Simulation summary

DD-r2SCAN run on orthorhombic HfO2 in Pca2_1, orthorhombic, Mg substitutional on Hf adjacent to a Ti substitutional on Hf (MgHf–TiHf), in its lowest form at each charge (remark: the pair may not be bound; the supercell may bias an open shell's anisotropy; not checked against measurements) finished: strain derivative of the defect formation energy, dE_f/dε, for biaxial tension in the (001) plane, q = -3, E_F at the VBM = -32 meV/%, strain derivative of the defect formation energy under uniaxial tension along [100], charge state -3, Fermi level at the VBM = 43 meV/%